First-principles data

* Mo(C6H6)2 adsorbed on bare β-Mo2N(001), coverage 0.69 per nm², intact: rev-vdW-DF2 (remark: partly dissociated, with a bond stretched by over 18%; the surface is metastable, as it has a lower form) shortest Mo_ads–N_surf bond distance 2.05 angstrom